| crystal | case | functional | remark | result |
|---|---|---|---|---|
| methylated a-SiO2 (SiOCH model) with 2.8 Si-CH3 and 1.4 OH per nm² | reaction O-H* + Ru(PhEt)(Et-chd) → O-Ru(PhEt)(Et-chd·H)* (Ru(PhEt)(Et-chd) = (1-ethyl-1,4-cyclohexadiene)(ethylbenzene)ruthenium) at a full inhibitor layer of bis(dimethylamino)dimethylsilane (bound by SiMe2(NMe2)2 + H* → SiC4H12N* + C2H7N; 0.7 per nm²), 1.45 nm² cell | optB88-vdW//r²SCAN+rVV10 | not checked against measurements; one patch of a glass that a learned potential made; the slab may have a lower form | apparent activation energy relative to the separated reactants 0.75 eV; surface reaction barrier starting from the adsorbed state 1.73 eV; increase in TS energy caused by the inhibitor, relative to the uninhibited surface, each at its best site 0.58 eV; ΔE_rxn (separated reactants → adsorbed products) -0.48 eV |
| amorphous Si3N4 with 4.3 NH2 and 4.3 NH per 100 Å² of surface | reaction N-H* + Ru(EtCp)2 → N-Ru(EtCp)* + EtCpH (Ru(EtCp)2 = bis(ethylcyclopentadienyl)ruthenium) at a full inhibitor layer of acetylacetone (enol) (bound by Hacac + NH2* → C5H7O2* + NH3; 3.4 per nm²), less one molecule per cell,, 1.16 nm² cell | r²SCAN+rVV10 | not checked against measurements; its edge-sharing tetrahedra may be unusually reactive; one patch of a glass that a learned potential made; the slab has a lower form | apparent activation energy relative to the separated reactants 2.55 eV; surface reaction barrier starting from the adsorbed state 3.39 eV; increase in TS energy caused by the inhibitor, relative to the uninhibited surface, each at its best site 0.93 eV; ΔE_rxn (separated reactants → adsorbed products) 1.82 eV; reaction energy from the separated reactants to the separated products 2.56 eV |
| bare Mo(110) | reaction Mo(C6H6)2 → C12H11Mo* + H* (by C-H scission) at a full inhibitor layer of aniline (bound by aniline → C6H6N* + ½ H2; 2.6 per nm²), less one molecule per cell,, 1.54 nm² cell | r²SCAN+rVV10 | not checked against measurements; a structure isn't fully relaxed | apparent activation energy relative to the separated reactants -1.05 eV; increase in TS energy caused by the inhibitor, relative to the uninhibited surface, each at its best site 2.30 eV; ΔE_rxn (separated reactants → adsorbed products) -2.16 eV |
| amorphous HfO2 with 6.7×10¹⁴ OH/cm² | reaction HfCl4 → HfCl3* + Cl* at a full inhibitor layer of trimethoxy(propyl)silane (bound by Si(nPr)(OMe)3 + H* → SiC5H13O2* + CH4O; 2.5 per nm²), less one molecule per cell,, 1.19 nm² cell | ωB97M-V//r²SCAN+rVV10 | not checked against measurements; from a constrained structure, not a true saddle; one patch of a glass that a learned potential made | apparent activation energy relative to the separated reactants -1.30 eV; surface reaction barrier starting from the adsorbed state 0.56 eV; increase in TS energy caused by the inhibitor, relative to the uninhibited surface, each at its best site 1.25 eV |
| bare ruthenium(0001) | reaction HfCp2Cl2 → Hf(C5H5)2Cl* + Cl* (HfCp2Cl2 = dichlorobis(cyclopentadienyl)hafnium) at a full inhibitor layer of (dimethylamino)trimethylsilane (bound by SiMe3(NMe2) → SiC5H14N* + ½ H2; 1.9 per nm²), 1.57 nm² cell | rev-vdW-DF2//r²SCAN+rVV10 | not checked against measurements; an unconfirmed saddle; the inhibitors move aside, over an unknown barrier | apparent activation energy relative to the separated reactants 0.26 eV; surface reaction barrier starting from the adsorbed state 0.76 eV; increase in TS energy caused by the inhibitor, relative to the uninhibited surface, each at its best site 1.98 eV |
| bare tungsten(110) | reaction MoOF4 → MoF4* + O* at a full inhibitor layer of (dimethylamino)trimethylsilane (bound by SiMe3(NMe2) → SiC5H14N* + ½ H2; 2.0 per nm²), less one molecule per cell,, 1.48 nm² cell | r²SCAN+rVV10 | not checked against measurements; from a constrained structure, not a true saddle; its electronic state is in doubt | apparent activation energy relative to the separated reactants -4.90 eV; increase in TS energy caused by the inhibitor, relative to the uninhibited surface, each at its best site -0.63 eV |
| amorphous Al2O3 with 7.2 OH per nm² | reaction O-H* + RuCpEt(CO)2 → O-RuEt(CO)2* + CpH (RuCpEt(CO)2 = dicarbonyl(cyclopentadienyl)(ethyl)ruthenium), 1.11 nm² cell | HSE06-D3(BJ)//r²SCAN+rVV10 | r2SCAN+rVV10 missed its lab check on barriers; a higher saddle may lie on the way; one patch of a glass that a learned potential made; the slab has a lower form | apparent activation energy relative to the separated reactants 0.38 eV |